Calculated properties

- SnS (Pnma), (010) surface, 8.0 Å film: WC (remark: doubtful: it includes the strain energy of another functional's geometry) specific surface energy 0.42 J/m^2
- AsGaInSb (No. 160), (11-20) face, 6.6 Å thick: PET-OMat-S (machine-learned potential) specific surface energy 0.34 J/m^2